{"compound": "SnSi2Ge3", "space_group": "Imm2", "system": "ε = -3% along [010], all other strain components zero", "method": "GFN1-xTB (tight binding)", "lowest Γ-point phonon frequency excluding acoustic modes (imaginary reported as negative) [cm^-1]": 45.17}
{"compound": "MgS", "space_group": "F-43m", "system": "+1.5% axial strain in the [111] direction", "method": "r²SCAN", "lowest Γ-point phonon frequency excluding acoustic modes (imaginary reported as negative) [cm^-1]": 331.9}
{"compound": "HgCd4Te5", "space_group": "Cm", "method": "Stillinger-Weber (force field)", "lowest Γ-point phonon frequency excluding acoustic modes (imaginary reported as negative) [cm^-1]": 47.26}
{"compound": "Y4AlN5", "space_group": "I4/mmm", "system": "on the lattice of Sc4AlN5", "method": "GGA-PBEsol", "lowest Γ-point phonon frequency excluding acoustic modes (imaginary reported as negative) [cm^-1]": -226.9}
{"compound": "α-quartz SiO2", "space_group": "P3221", "system": "-1% isotropic strain within the (0001) plane", "method": "PET-OMAD-S (machine-learned potential)", "lowest Γ-point phonon frequency excluding acoustic modes (imaginary reported as negative) [cm^-1]": 122.1}
{"compound": "TiPtSi", "space_group": "F-43m", "method": "PET-OMat-S+D3(BJ) (machine-learned potential)", "lowest Γ-point phonon frequency excluding acoustic modes (imaginary reported as negative) [cm^-1]": 265.8}
{"compound": "CdZnSe2", "space_group": "R3m", "method": "GGA-PBEsol", "lowest Γ-point phonon frequency excluding acoustic modes (imaginary reported as negative) [cm^-1]": 28.62}
{"compound": "AlScSi2O7", "space_group": "C2", "method": "SevenNet-l3i5 (machine-learned potential)", "lowest Γ-point phonon frequency excluding acoustic modes (imaginary reported as negative) [cm^-1]": 105.5}